Relaxed structures from a DFT study of the aqueous cleavage of the Ti-O bond of TiF3-OSi(OH)3 (a cluster model of a silicate of Ti) by H3PO4; 3 further explicit waters

They can include metastable forms and fragments. Learned potentials proposed many of the starting structures.

The reactants' complex (3 F, 12 H, 11 O, 1 P, 1 Si and 1 Ti atoms, singlet), relaxed in B3LYP-D4 in a continuum of water:
29
pbc="F F F"
O 2.151 -1.585 -0.479
Si 0.591 -2.04 -0.423
O 0.492 -3.661 -0.53
O -0.193 -1.255 -1.634
O -0.116 -1.654 1.002
Ti -1.147 -0.812 2.184
F -0.404 0.715 2.871
F -2.843 -1.427 2.174
F -0.73 -1.73 3.697
O 0.622 1.135 -2.347
P 0.904 2.004 -1.074
O 1.532 3.335 -1.648
O 2.01 1.213 -0.292
O -0.276 2.357 -0.247
O -1.896 0.54 0.783
O 2.145 1.52 2.214
O -2.825 -0.799 -1.387
H 2.314 -0.618 -0.463
H 0.848 -4.111 -1.311
H -1.184 -1.169 -1.595
H 0.306 0.197 -2.149
H 2.333 3.229 -2.192
H 2.073 1.386 0.73
H -1.273 1.232 0.413
H -2.341 0.116 0.005
H 2.303 2.44 2.481
H 1.252 1.298 2.552
H -3.418 -1.549 -1.217
H -3.23 -0.306 -2.119

The products' complex (3 F, 12 H, 11 O, 1 P, 1 Si and 1 Ti atoms, singlet), relaxed in B3LYP-D4 in a continuum of water:
29
pbc="F F F"
O 1.442 3.841 1.918
Si 0.886 2.493 1.196
O -0.458 2.831 0.361
O 0.689 1.388 2.399
O 1.937 1.811 0.125
Ti -0.049 -2.279 0.741
F 1.255 -2.371 1.959
F 0.602 -3.683 -0.251
F -1.647 -3.061 0.928
O -1.265 0.878 -1.333
P -0.196 -0.078 -1.741
O 1.143 0.644 -2.147
O -0.6 -0.936 -2.968
O 0.205 -1.052 -0.585
O -0.86 -0.809 1.952
O 0.43 -3.267 -3.035
O -2.943 0.197 0.742
H 1.486 4.674 1.423
H -0.811 2.16 -0.278
H 0.467 1.701 3.291
H 2.741 1.38 0.457
H 1.541 1.155 -1.387
H -0.156 -1.868 -3.035
H -1.71 -0.404 1.581
H -0.265 -0.044 2.162
H 0.572 -3.513 -2.098
H 1.311 -3.285 -3.442
H -2.445 0.482 -0.06
H -3.301 1.012 1.126

An intermediate (3 F, 12 H, 11 O, 1 P, 1 Si and 1 Ti atoms, singlet), relaxed in B3LYP-D4 in a continuum of water:
29
pbc="F F F"
O 2.858 -1.043 1.495
Si 1.665 -0.341 2.343
O 1.974 -0.756 3.889
O 1.651 1.309 2.168
O 0.195 -0.813 1.838
Ti -1.151 -1.071 0.652
F -1.949 -2.512 1.437
F -0.251 -2.216 -0.546
F -2.395 0.085 1.348
O 1.589 1.237 -1.64
P 0.225 1.627 -0.993
O -0.593 2.441 -2.024
O 0.504 2.628 0.176
O -0.512 0.402 -0.536
O -2.724 -1.195 -0.989
O -2.739 1.219 -2.621
O 2.185 -1.229 -1.158
H 2.73 -1.138 0.52
H 1.445 -0.362 4.599
H 2.429 1.805 2.469
H 1.867 0.263 -1.504
H -1.492 1.99 -2.293
H 0.959 2.198 0.963
H -3.635 -1.301 -0.666
H -2.583 -1.931 -1.609
H -3.541 1.713 -2.387
H -2.753 0.417 -2.054
H 1.325 -1.704 -1.075
H 2.717 -1.721 -1.803

An intermediate (3 F, 12 H, 11 O, 1 P, 1 Si and 1 Ti atoms, singlet), relaxed in B3LYP-D4 in a continuum of water:
29
pbc="F F F"
O 1.699 2.807 1.549
Si 0.53 1.703 1.302
O -0.483 2.386 0.244
O -0.169 1.198 2.697
O 1.138 0.28 0.696
Ti 0.535 -1.858 0.759
F 1.23 -1.819 2.44
F 2.129 -2.153 -0.039
F -0.05 -3.552 0.821
O -1.55 0.683 -1.526
P -0.784 -0.502 -2.017
O 0.479 -0.136 -2.876
O -1.716 -1.282 -3.031
O -0.353 -1.478 -0.909
O -1.162 -1.122 1.702
O -3.244 -0.211 0.432
O 2.596 0.632 -1.479
H 2.348 2.665 2.255
H -0.922 1.793 -0.423
H -0.664 1.827 3.245
H 1.763 0.402 -0.081
H 1.296 0.161 -2.374
H -1.338 -2.094 -3.413
H -1.985 -0.839 1.183
H -0.989 -0.401 2.349
H -3.837 -0.883 0.062
H -2.776 0.181 -0.344
H 3.383 0.07 -1.576
H 2.895 1.541 -1.65

The products' complex (3 F, 12 H, 11 O, 1 P, 1 Si and 1 Ti atoms, singlet), relaxed in B3LYP-D4 in a continuum of water:
29
pbc="F F F"
O -2.051 -0.905 1.342
Si -1.034 -2.068 0.855
O -1.323 -3.45 1.668
O -1.253 -2.236 -0.777
O 0.546 -1.701 1.063
Ti 1.888 1.702 -0.961
F 3.271 1.421 0.181
F 1.983 3.503 -0.933
F 2.808 1.482 -2.501
O -1.585 -0.101 -2.341
P -1.316 1.278 -1.634
O 0.147 1.698 -1.835
O -2.111 2.32 -2.517
O -1.719 1.265 -0.19
O 1.724 -0.437 -0.99
O 1.377 0.069 2.89
O 0.755 1.646 0.788
H -2.021 -0.06 0.821
H -2.219 -3.82 1.673
H -0.747 -2.911 -1.258
H 0.86 0.224 3.697
H 1.031 1.113 1.579
H -3.078 2.205 -2.526
H 1.294 -0.803 -1.781
H 1.308 -0.902 -0.214
H -1.457 -0.917 -1.774
H 2.304 0.021 3.175
H 0.838 -1.158 1.842
H -0.22 1.522 0.656

The reactants' complex (3 F, 12 H, 11 O, 1 P, 1 Si and 1 Ti atoms, singlet), relaxed in B3LYP-D4 in a continuum of water:
29
pbc="F F F"
O 0.973 -3.533 -0.846
Si 1.063 -1.932 -0.565
O 0.434 -1.156 -1.868
O 2.63 -1.502 -0.422
O 0.218 -1.518 0.77
Ti -0.714 -0.567 1.983
F 0.482 0.892 2.126
F -2.295 -1.475 1.95
F -0.08 -1.346 3.495
O 1.417 1.232 -2.358
P 1.276 2.112 -1.071
O 2.144 3.389 -1.384
O 2.003 1.293 0.068
O -0.097 2.518 -0.693
O -1.609 0.619 0.463
O -1.885 0.771 3.324
O -2.227 -0.813 -1.777
H 1.236 -4.158 -0.153
H -0.557 -1.068 -1.919
H 2.787 -0.558 -0.229
H 1.043 0.3 -2.262
H 3.064 3.229 -1.662
H 1.486 1.214 0.919
H -1.065 1.358 0.08
H -1.936 0.103 -0.316
H -2.834 0.845 3.13
H -1.56 1.683 3.404
H -2.761 -1.618 -1.681
H -2.634 -0.315 -2.504
